Simulation summary

According to TASK, a regular C-C bond near the interface of SiO2 on the polar faces of 4H-SiC (model 4) (1.1 Å into the 4H-SiC from interface 1, the Si face, (0001), of 4H-SiC against SiO2) (remark: one site in one model; one charge is only metastable; the defect moves or rebonds away from this site; the same calculation in HSE06 missed its lab check) has a transition level above valence band of 4H-SiC (+2/0) of -0.44 eV and a transition level above valence band of 4H-SiC (+1/0) of -1.63 eV.